Calculated properties

Ca2CuGe2 in #12 by PET-OMAD-S (machine-learned potential) => formation energy -0.59 eV/atom
NbPt2 in #139 by vdW-DF-cx (remark: doubtful: it includes the strain energy of another functional's geometry) => formation energy -0.69 eV/atom
Hf2Se8TiZr in #3, 2D slab, 1 layer by SOGGA (remark: doubtful: it includes the strain energy of another functional's geometry) => formation energy -1.22 eV/atom
SSe7Sn2Zr2 in #156 by PET-OMAD-S+D3(BJ) (machine-learned potential) => formation energy -0.86 eV/atom
Al2CO in I-42d by GAM => formation energy -0.54 eV/atom
Br2Cl3InK4 in #12 by PET-OMAD-S (machine-learned potential) => formation energy -1.68 eV/atom
Al3As2GaSb2 in #8 by DFT (r2SCAN) => formation energy -0.39 eV/atom
Ag4In4S3Se5 in #1 by DFT-PBEsol => formation energy -0.39 eV/atom
Al4As3ScSe3 in #25 by DFT-PBEsol => formation energy -0.63 eV/atom
C4Mo3Ta3 in #99 by DFT-PBEsol => formation energy -0.36 eV/atom
AsIMg4Se2 in #82 by hybrid DFT (HSE06) => formation energy -1.10 eV/atom
Bi2NaO6Ru in #14 by DFT-PBEsol (remark: not the ground state) => formation energy -1.27 eV/atom